Simulation summary

Task: estimate the HSE06 result for a (100)-oriented surface of Hf4NiGe (space group I422) (12.9 Å film) (remark: doubtful: it includes the strain energy of another functional's geometry).
Answer: surface energy 2.21 J/m2

Task: estimate the PBEsol result for a (11-20)-oriented surface of potassium azide (space group R-3m) (4.1 Å film).
Answer: surface energy 0.15 J/m2

Q: What does LDA give for a (11-20)-oriented surface of KCuTe (space group P63/mmc) (8.8 Å film) (remark: doubtful: it includes the strain energy of another functional's geometry)?
A: The surface energy is 0.53 J/m2.

Task: estimate the r²SCAN result for a (110)-oriented surface of MgRuIrSn (space group F-43m) (4.4 Å film).
Answer: surface energy 1.70 J/m2

Q: What does LDA give for the (11-20) surface of TlCrVI6 (space group P312) (14.2 Å film) (remark: doubtful: it includes the strain energy of another functional's geometry)?
A: The surface energy is 0.33 J/m2.

Task: estimate the r²SCAN result for a (110)-oriented surface of Tl2Cu2SnSe4 (space group Fmm2) (8.0 Å film).
Answer: surface energy 0.18 J/m2

Q: What does PBEsol give for a (100)-oriented surface of Nb5V (space group C2/m) (14.5 Å film)?
A: The surface energy is 2.46 J/m2.

Q: What does MEAM (force field) give for the (100) surface of MnFe3 (space group I4/mmm) (3.4 Å film)?
A: The surface energy is 2.05 J/m2.

Task: estimate the PBEsol result for a (110)-oriented surface of La2NSeF (space group C2/m) (7.6 Å film) (remark: doubtful: the cells may differ in a second way, such as a distortion that only some of them made, so their differences needn't come from the stated change).
Answer: surface energy 1.09 J/m2

Task: estimate the HSE06 result for a (11-20)-oriented surface of ordered Cd0.8Zn0.2Se (space group R3m) (8.5 Å film).
Answer: surface energy 0.29 J/m2

Q: What does vdW-DF-cx give for a (10-10)-oriented surface of aluminium (space group R-3m) (10.7 Å film) (remark: doubtful: it includes the strain energy of another functional's geometry)?
A: The surface energy is 1.20 J/m2.
Experimentally, Al (Fm-3m) has a mean surface energy of 1.14 J/m² (in ultra high vacuum or helium).

Task: estimate the MACE-MPA-0 (machine-learned potential) result for a (100)-oriented surface of PtNi2 (space group C2/m) (3.9 Å film).
Answer: surface energy 2.13 J/m2

Task: estimate the SevenNet-l3i5 (machine-learned potential) result for a (100)-oriented surface of SrCuNiP2 (space group I-4m2) (8.0 Å film).
Answer: surface energy 0.68 J/m2

Task: estimate the PBEsol result for the (001) surface of BaCuBSe3 (space group C2/m) (21.2 Å film).
Answer: surface energy 0.14 J/m2

Task: estimate the r²SCAN result for a (100)-oriented surface of ThFe2Si2 (space group I4/mmm) (6.0 Å film) (remark: doubtful: it includes the strain energy of another functional's geometry).
Answer: surface energy 2.16 J/m2

Task: estimate the optB86b-vdW result for a (010)-oriented surface of Ru4Ni (space group Immm) (5.5 Å film) (remark: doubtful: it includes the strain energy of another functional's geometry).
Answer: surface energy 3.35 J/m2